Computed values

Crystal; Case; Method; Result
gaseous CrO2H2; -; PBE0-D3(BJ); "R(Cr-O), central atom-ligand 1.535 angstrom; R(Cr-H), central atom-ligand 1.570 angstrom; intrinsic atomic orbital charge on the central Cr 1.23 e; Bader partial charge on the Cr centre 1.83 e"
gaseous CrO2I2⁻; doublet, anion of: diiododioxochromium; ωB97X-D3(BJ); "Cr–O interatomic distance (central atom to ligand) 1.565 angstrom; Cr–I interatomic distance (central atom to ligand) 2.558 angstrom; angle I-Cr-I 102 degrees; I-Cr-O bond angle 109 degrees; angle O-Cr-O 118 degrees"
gaseous CrOF4; name: tetrafluorooxochromium; ωB97X-D3(BJ); "distance between the chromium and oxygen atoms 1.500 angstrom; Cr–F interatomic distance (central atom to ligand) 1.720 angstrom; minimum bond angle θ(F–Cr–F) 86 degrees; largest fluorine–chromium–fluorine bond angle 150 degrees; F-Cr-O bond angle 105 degrees"
gaseous CrOF; name: fluorooxochromium; ωB97X-D3(BJ); "distance between the chromium and oxygen atoms 1.573 angstrom; distance between the chromium and fluorine atoms 1.772 angstrom; F-Cr-O bond angle 141 degrees"
gaseous CrO2I2; -; PBE0-D3(BJ); "R(Cr-O), central atom-ligand 1.539 angstrom; R(Cr-I), central atom-ligand 2.459 angstrom; intrinsic atomic orbital charge on the central Cr 1.14 e; Bader partial charge on the Cr centre 1.76 e"
gaseous CrO2Me2; -; PBE0-D3(BJ); "R(Cr-O), central atom-ligand 1.546 angstrom; R(Cr-C), central atom-ligand 1.959 angstrom; intrinsic atomic orbital charge on the central Cr 1.39 e; Bader partial charge on the Cr centre 1.90 e"